We ran PBEsol on Ba₂CaAl₂As₄ (C2/m) (remark: without LO-TO splitting) and found that its highest zone-center phonon is 371 cm⁻¹. We ran r²SCAN on ordered Cd₀.₆Mg₀.₄S (R3m) (remark: without LO-TO splitting) and found that its highest zone-center phonon is 377 cm⁻¹. When Sc2GeSe (R-3m) (+3.38% shear strain between [0001] and [1-100]) is calculated with SevenNet-l3i5 (machine-learned potential) (remark: without LO-TO splitting), the highest zone-center phonon is 200 cm⁻¹. When NbAl (P6̄m2) is calculated with r²SCAN (remark: without LO-TO splitting), the highest zone-center phonon is 341 cm⁻¹. We ran PBEsol on Mg₃Zn₃S₂Te₄ (P3m1) (in the Cd₃Zn₃S₂Te₄ lattice) (remark: without LO-TO splitting) and found that its highest zone-center phonon is 360 cm⁻¹. We ran PBEsol on In2B2N3As (Pmm2) (remark: without LO-TO splitting) and found that its highest zone-center phonon is 886 cm⁻¹. We ran r²SCAN on VAl₅ (P6₃22) (remark: without LO-TO splitting) and found that its highest zone-center phonon is 425 cm⁻¹. We ran PBEsol on CsRb2InBr3Cl (Pm) (+0.8% biaxial strain in the (001) plane) (remark: without LO-TO splitting) and found that its highest zone-center phonon is 133 cm⁻¹. When CaSF (C2/m) is calculated with LDA (remark: without LO-TO splitting), the highest zone-center phonon is 518 cm⁻¹. When NiCu₄ (I4/m) (under biaxial strain of +1.2% in the (001) plane) is calculated with HSE06 (remark: without LO-TO splitting), the highest zone-center phonon is 224 cm⁻¹. We ran PBEsol on CuSbSiTe₄ (I4̄) (remark: without LO-TO splitting) and found that its highest zone-center phonon is 351 cm⁻¹. When ordered In₀.₆Ga₀.₂Al₀.₂P (Cm) is calculated with PBEsol (remark: without LO-TO splitting), the highest zone-center phonon is 420 cm⁻¹. When AuGeAs2 (C2/m) (+2% biaxial strain in the (100) plane) is calculated with r²SCAN (remark: without LO-TO splitting), the highest zone-center phonon is 250 cm⁻¹. We ran PET-OMAD-S (machine-learned potential) on HfSnO₄ (Pmmm) (remark: without LO-TO splitting) and found that its highest zone-center phonon is 770 cm⁻¹. We ran HSE06 on CaMn₂P₂ (P3̄m1) (remark: doubtful: the cell may not be fully relaxed; without LO-TO splitting) and found that its highest zone-center phonon is 276 cm⁻¹. We ran r²SCAN on KLaIn₂I₆ (R3) (remark: without LO-TO splitting) and found that its highest zone-center phonon is 127 cm⁻¹.